DFT results

hybrid DFT (HSE06) gives an interstitial B atom (B_i) in monoclinic hafnium oxide (net magnetization 1 μB (q = -2), 0 μB (q = -3), metastable geometry for q = -2) (remark: one charge is never the lowest (negative U); such energies were too low in their lab check) a vertical luminescence energy for conduction-band electron capture, initial defect charge -2 of 0.30 eV and a vertical photoionization energy for electron emission from charge state -3 of 2.12 eV.